First-principles data

According to r2SCAN + T-matrix and Boltzmann transport, a substitutional K impurity at the Ga site in beta-Ga₂O₃ (C2/m) (BTE-RTA at 300 K, defect density 1e20 cm⁻³, oct. Ga site, defect charge -2, no ph-e scattering) (remark: this method missed its lab check on dopants that give free carriers; the defect's scattering is probably a little low) has a phonon frequency at 50% cumulative lattice thermal conductivity of 2.0 THz and a phonon MFP Λ at κ_cum/κL = 50% of 76 nm.

According to r2SCAN + T-matrix and Boltzmann transport, an interstitial Zn atom in cubic BN (F-43m) (defect charge q = 0, n_def = 1 × 10^20 cm^-3, T = 300 K, RTA solution) (remark: this method missed its lab check) has a phonon frequency at 50% cumulative lattice thermal conductivity of 9.4 THz and a phonon MFP Λ at κ_cum/κL = 50% of 75 nm.

According to HSE06 (partly with r2SCAN force constants) + T-matrix and Boltzmann transport, a substitutional O impurity at the Ge site in zinc-blende GeSi (ordered model, charge -1, 1 unpaired electron, O relaxed off the site, like an interstitial beside a vacancy, no free-carrier scattering, 1e20 defects/cm³, 300 K, relaxation-time approximation) (remark: the same calculation in r2SCAN missed its lab check on dopants that give free carriers; leaves out scattering by the defect's spin or reorientation; from a small supercell, whose images affect the defect strongly; the real, disordered material conducts heat much less well) has a phonon frequency at 50% cumulative lattice thermal conductivity of 1.2 THz and a phonon MFP Λ at κ_cum/κL = 50% of 820 nm.

At the r2SCAN + T-matrix and Boltzmann transport level, a substitutional Al impurity at the Zn site in ZnTe (+1 charge state, 1 × 10²⁰ defects per cm³, at 300 K within the relaxation time approximation, excluding scattering by free carriers) (remark: this method missed its lab check on dopants that give free carriers; the defect's scattering is probably a little low) shows a phonon frequency at 50% cumulative lattice thermal conductivity of 0.96 THz and a phonon MFP Λ at κ_cum/κL = 50% of 430 nm.